Simulation summary

[PBE] GaAl5N6 (P31m, trigonal), C substitutional on N (C_N) (site 2 of 3), 5.56% C doping: net magnetic moment of the simulation cell (spin only) = 0.999 μ_B, largest local spin magnetic moment μ_spin = 0.275 μ_B
[PET-OMat-S (machine-learned potential)] Bi2LiKO6 (R3, rhombohedral), neutral interstitial Li (Li_i), 30-site supercell, all Δμ = 0 relative to the elemental phases: E_f = -3.2 eV
[AM05] NiCoW2 (110) (Pmmm, orthorhombic), thickness t = 8.6 Å: density of states within about 0.2 eV of the Fermi energy = 0.986 states/eV per atom
[PBE] ZrPt3Si4 (Pm), As substituting for Si (site 3 of 4), 1 in 16: density of states within about 0.4 eV of the Fermi energy = 0.487 states/eV per atom
[r2SCAN] CdMgS2 (11-20) (R-3m, rhombohedral), thickness t = 15.2 Å: nearest-neighbor distance averaged over all atoms = 2.557 Å, distance between the top and bottom atomic planes of the slab = 13.33 Å, minimum interatomic distance = 2.423 Å
[PBEsol] LiBC (lithium borocarbide) (P63/mmc, hexagonal), (11-20)-oriented surface, thickness t = 5.5 Å: CBM depth below vacuum = 3.4 eV
[PBEsol] SnGe5Si2 (P3m1), B substituting for Si (site 2 of 2), 1 in 8: unit-cell edge length a = 3.979 Å, length of lattice vector c = 13.28 Å, mean dopant-site bond length (CN = 4) = 2.162 Å, per-atom volume change ΔV/V0 = -2.884 %
[PBEsol] ScInAl2N4 (I-4), Cd substituting for Al (site 1 of 2), under -1% of biaxial strain in the (001) plane, 12.5% Cd: unit-cell edge length a = 4.640 Å, length of lattice vector c = 9.427 Å, mean dopant-site bond length (CN = 4) = 2.204 Å, per-atom volume change ΔV/V0 = 2.479 %
[AM05] W6Re (P-1): density of states within about 0.4 eV of the Fermi energy = 0.624 states/eV per atom
[PET-MAD-S 1.6 (machine-learned potential)] TiZrGe2Si2 (100) (C2, monoclinic), thickness t = 8.7 Å: specific surface energy = 1.4 J/m2
[PBEsol] GaInSc2O6 (R3, rhombohedral), neutral missing Sc atom (V_Sc) (site 1 of 2), calculated in a cell of 40 atoms: net magnetic moment of the simulation cell (spin only) = 3 μ_B, largest local spin magnetic moment μ_spin = 0.451 μ_B
[RPBE] GaSbTe3, atomically thin sheet: density of states within about 0.4 eV of the Fermi energy = 0.296 states/eV per atom
[SCAN] zinc-blende HgSe (F-43m), (110) surface, 4.3 Å film: computed minimum direct band gap = 1.247 eV [measured: bulk HgSe (F-43m): band gap 0.0 eV (zero-gap material)]
[PET-OMAD-S (machine-learned potential)] Si5C2Ge3 (I-4m2, tetragonal): formation energy from the elements = 0.2 eV/atom
[PBEsol] ScAlO3 (scandium orthoaluminate) (R3c, rhombohedral) (remark: doubtful: it includes the strain energy of another functional's geometry): formation energy from the elements = -3.3 eV/atom
[PBE] Ag2AlF5 (P4/mmm): Γ-point frequency of the computational cell's topmost phonon branch = 661.5 cm^-1